First-principles data

Within HISS, a two-dimensional (2D) nanosheet of PbZnSeTe (parallel-stacked bilayer, Se on top of Zn) is found to have a computed smallest direct gap of 1.925 eV.
Within TASK, a two-dimensional (2D) nanosheet of Pb₂Bi₂S₅ (double layer, interlayer rotation 180°, S–S eclipsed across the interface) is found to have a computed smallest direct gap of 1.787 eV.
Within HSE12, a two-dimensional (2D) nanosheet of MgSnSi₂O₆ is found to have a computed smallest direct gap of 5.056 eV.
A sheet of Te2Se (two layers, parallel, Te over Se) was studied in HSE12s, where its computed smallest direct gap equals 0.837 eV.
Within MGGAC, a two-dimensional (2D) nanosheet of Sb₂SSe₂ (parallel-stacked bilayer, Se on top of S) is found to have a computed smallest direct gap of 0.738 eV.
Within rev-vdW-DF2, a two-dimensional (2D) nanosheet of gallium monoselenide (bilayer, parallel stacking, Se above subsurface Se) is found to have a computed smallest direct gap of 1.274 eV.
Within HISS, a two-dimensional (2D) nanosheet of SnHgSe₂ (bilayer, 180° twist, Se on top of Sn) is found to have a computed smallest direct gap of 0.255 eV.
A two-dimensional (2D) nanosheet of Po₂Bi₂S was studied in r2SCAN+D4, where its computed smallest direct gap equals 1.054 eV.
A two-dimensional (2D) nanosheet of silicon monophosphide (parallel-stacked bilayer, P on top of Si) was studied in HSE06+D3, where its computed smallest direct gap equals 2.751 eV and its binding energy of the two layers equals 0.212 J/m².
Within r2SCAN+D3(BJ), a two-dimensional (2D) nanosheet of cadmium dibromide (parallel bilayer, Br-on-Br stacking) is found to have a computed smallest direct gap of 3.775 eV.
Within LDA, a two-dimensional (2D) nanosheet of SnZnS₂ is found to have a computed smallest direct gap of 1.183 eV.
Within HSE06, a two-dimensional (2D) nanosheet of CaTlSCl is found to have a computed smallest direct gap of 4.018 eV.